Simulation summary

α-cristobalite SiO$_2$(101) surface with 4.9 single silanol groups per nm², gain peak (mostly the symmetric C-H stretch of CH3 bonded to N) in the infrared difference spectrum (after less before, reacting groups only, field normal to the surface, 20 cm-1 line width) of the step O-H* + HfCp(NMe2)3 → O-Hf(NMe2)3* + CpH, 1.6 nm² surface cell | r²SCAN+rVV10 (remark: not checked against measurements; the product may have lower forms) | infrared intensity per cell of a single line as high as the gain peak: 69 km/mol
bare Mo(110), gain peak (mostly the antisymmetric stretch of H bonded to B and Mo) in the infrared difference spectrum (after less before, reacting groups only, field normal to the surface, 20 cm-1 line width) of the step BH3 → BH2* + H*, 1.1 nm² cell | r²SCAN+rVV10 (remark: not checked against measurements; the product may have lower forms) | infrared intensity per cell of a single line as high as the gain peak: 3.8 km/mol